Calculated properties

We ran r2SCAN+SOC on magnesium replacing bismuth in AuBiOS (Cmme) (substitution level 1/8) (remark: doubtful: it includes the strain energy of another functional's geometry) and found that its substitutional energy is -2.89 eV.
We ran BEEF-vdW on bismuth replacing tin (site 1 of 2) in ordered Sn0.5Si1.5GeC (Pm) (substitution level 1/4) (remark: doubtful: it includes the strain energy of another functional's geometry) and found that its substitutional energy is 1.53 eV.
When germanium replacing aluminum (next to 6 Al, 3 Hf and 3 Nb) in Hf3NbAl2C2 (P3m1) (substitution level 1/8) is calculated with MS-B86bl (remark: doubtful: it includes the strain energy of another functional's geometry), the substitutional energy is -0.43 eV.
We ran OFR2 on Si substituting for Al in Sr2PdZnAl6 (R-3) (1 in 24) (remark: doubtful: it includes the strain energy of another functional's geometry) and found that its substitutional energy is 0.47 eV.